compound & space group & theory & harmonic average of the effective mass of holes over crystal directions [m_e] \\
\hline
BiCa4S2I & I4/mmm & DFT (r2SCAN) & 0.427 \\
K3Ag3P2 & R-3m & PBEsol+D3(BJ) & 0.404 \\